compound, symmetry, system, functional, result, expt.
lithium lutetium oxide (LiLuO2), "I41/amd, #141", -, r2SCAN meta-GGA, density 7.47 g/cm³; energy above competing phases 8 meV/atom; cohesive energy 6.03 eV/atom, -
intermetallic TiCuAl2, "P4/mmm, #123", -, isotropic Eliashberg theory in r2SCAN, superconducting temperature by isotropic Eliashberg theory in r2SCAN 0.0 K, -
KAg2Cl3, Immm, -, r2SCAN's bands with HSE06's correction to the gap (with spin-orbit coupling), calculated band gap with spin-orbit coupling 2.68 eV, -
GaSn2Br5, P-1, -, "an independent-particle absorption spectrum (r2SCAN+rVV10, shifted to HSE06's gap)", birefringence at 589 nm 0.072; refractive index at 589 nm 2.58; calculated height of the onset of absorption above the band gap 0.17 eV, -
ordered Ba0.5Ca0.5AcTe2, "R-3m, #166", -, "r2SCAN+rVV10, from the optical spectrum", plasma energy of the free electrons 3.76 eV, -
IInO, "Pmmn, #59", -, an optimally tuned hybrid with spin-orbit coupling, calculated band gap 2.86 eV, -
cesium manganese chromium bromide (CsMnCrBr6), "F-43m, #216", -, r2SCAN+U+rVV10, density 4.24 g/cm³; energy above competing phases 162 meV/atom, -
calcium palladium titanium oxide (Ca2PdTiO6), "P21/m, #11", -, HSE06 hybrid DFT, calculated band gap 2.04 eV, -
TlSbO3, Fd-3m, -, HSE06 hybrid DFT, calculated least direct gap 1.30 eV, -
potassium samarium oxide (KSmO2), "R-3m, #166", -, "PBEsol, quasi-harmonic to first order", mean linear thermal expansion at 300 K by PBEsol 14.2 10⁻⁶/K; mean linear thermal expansion from 300 to 1000 K by PBEsol 15.2 10⁻⁶/K; mean Grüneisen parameter at 300 K by PBEsol 1.51, -
Cu2Zr2Te5, C2/m, no spin, r2SCAN meta-GGA, energy of formation -0.70 eV per atom, -
cesium tin bromide (CsSn2Br5), "I4/mcm, #140", -, r2SCAN meta-GGA, density 4.44 g/cm³; energy above competing phases -16 meV/atom; cohesive energy 2.91 eV/atom, -
cesium lithium aluminum fluoride (Cs2LiAlF6), "Fm-3m, #225", -, r2SCAN meta-GGA, density 4.50 g/cm³; energy above competing phases 77 meV/atom; cohesive energy 4.56 eV/atom, -
yttrium nickel rhodium silicide (YNiRh2Si2), "Imma, #74", -, r2SCAN+rVV10, share of sunlight that a flat surface absorbs 48 %; plasmonic quality −ε1/ε2 at 633 nm 0.03; reflectance at 633 nm 54 %, -
magnesium indium phosphide (MgInP8), "P-1, #2", -, r2SCAN meta-GGA, density 3.21 g/cm³; energy above competing phases 70 meV/atom; cohesive energy 3.32 eV/atom; states at Fermi level 0.32 per eV per atom, -
calcium mercury chloride (CaHgCl4), "P21/c, #14", -, G₀W₀@r2SCAN (with r2SCAN's spin-orbit coupling added), calculated least direct gap by G0W0 with spin-orbit coupling 4.16 eV; calculated excess of the least direct gap over the band gap by G0W0 with spin-orbit coupling 0.00 eV, -
zirconium selenide (ZrSe3), "P21/m, #11", -, r2SCAN+rVV10, "lowest optical vibration at Γ 48 cm⁻¹; highest vibration at Γ, with the longitudinal shift 306 cm⁻¹", -
rubidium silver palladium chloride (Rb2AgPdCl5), "I4mm, #107", -, HSE06 hybrid DFT, energy of formation -1.23 eV per atom, -
dysprosium gallium oxide (DyGaO3), "P63cm, #185", -, "r2SCAN, for one domain at 0 K", size of the longitudinal piezoelectric coefficient d along c 0.6 pC/N, -
intermetallic ZrTa2Tc2Ru, "Cmmm, #65", -, "phonons alone in r2SCAN, at 300 K", mean free path of electrons at 300 K in r2SCAN 36.0 nm, -
indium sulfide (InS), "C2/m, #12", -, rev-vdW-DF2, energy of formation -0.54 eV per atom, InS (Pnnm): formation enthalpy = -138.1 kJ/mol (298.15 K)
SSeZr, "P3m1, #156", -, r2SCAN+rVV10, energy of formation -1.68 eV per atom, -
B2Ca2O5, "P21/c, #14", -, r2SCAN meta-GGA, electronic permittivity by r2SCAN 2.80, -
intermetallic Ca2CdIn, "Fm-3m, #225", -, r2SCAN meta-GGA, energy of formation -0.50 eV per atom, -
lithium cobalt hydride (Li4CoH4), "I4/m, #87", -, r2SCAN+rVV10, net moment 0.11 μB per atom, -
intermetallic YPt2Al2, "I4/mmm, #139", -, r2SCAN meta-GGA, share of sunlight that a flat surface absorbs 30 %; plasmonic quality −ε1/ε2 at 633 nm 1.13; reflectance at 633 nm 72 %; transmittance of daylight through a film 10 nm thick 41 %; contrast of the reflectance between polarisations at 633 nm 7 points; mean ε2 of the transitions between bands from 800 to 2500 nm 35.4, -
ThSbN, I4/mmm, -, r2SCAN+rVV10, net moment 0.00 μB per atom, -
RbSr2Nb3O10, P4/mmm, -, HSE06 hybrid DFT, net moment 0.00 μB per atom, -
potassium manganese arsenide (KMn4As3), "R-3m, #166", -, r2SCAN+rVV10, density-of-states mass of the electrons 10.81 mₑ; electron mass in the lightest direction 3.92 mₑ; electron mass in the heaviest direction 9.07 mₑ; electrons' distance to the next band at their edge 0.43 eV; density-of-states mass of the holes 1.91 mₑ; hole mass in the lightest direction 0.43 mₑ, -
thallium indium telluride (TlInTe), "P3m1, #156", -, r2SCAN+rVV10, volume 32.8 Å³ per atom, -
sodium silver bismuth sulfide (NaAgBi2S4), "R-3m, #166", -, HSE06 hybrid DFT, calculated band gap 1.55 eV, -
intermetallic LiMgIn2, "P4/mmm, #123", -, r2SCAN meta-GGA, net moment 0.00 μB per atom, -